| Crystal | Space group | Theory | Shear modulus [GPa] | Modulus of elasticity in tension [GPa] |
|---|---|---|---|---|
| orthorhombic RbHoCdSe₃ | #63 | r²SCAN+rVV10 | 18 | 44 |
| triclinic Tl₄Ca₈MnTa₁₀NbO₃₉ | #1 | r²SCAN+U | 38 | 99 |
| orthorhombic LiCuGaAlS₄ | #17 | r²SCAN+rVV10 | 31 | 82 |
| cubic Sc₂PdAu | #225 | r2SCAN | 36 | 99 |
| tetragonal Zr₃Sb | #82 | r2SCAN | 52 | 135 |
| orthorhombic Li₃Ti₃Ta₅Ir₈Si₈ | #38 | r2SCAN | 97 | 252 |
| triclinic AuGe₇V₁₆O₄₈ | #1 | r²SCAN+U | 80 | 210 |
| cubic MgTi₄S₈ | #216 | r2SCAN | 27 | 71 |
| orthorhombic CaGd₂ThS₆ | #31 | r2SCAN | 39 | 101 |
| monoclinic Cs₂Li₃WAs₃Se | #7 | r2SCAN | 15 | 37 |
| cubic PtGeSb | #198 | r2SCAN | 10 | 29 |
| Bi2O2S | Pnnm | r²SCAN+rVV10 | 26 | 69 |
| hexagonal Hf₇N | #194 | r2SCAN | 68 | 173 |
| TiTaCN | P4/mmm | r2SCAN | 216 | 528 |
| Zn2GeSiP4 | I-4 | r2SCAN | 57 | 142 |
| rhombohedral NaRhS₂ | #166 | r2SCAN | 40 | 102 |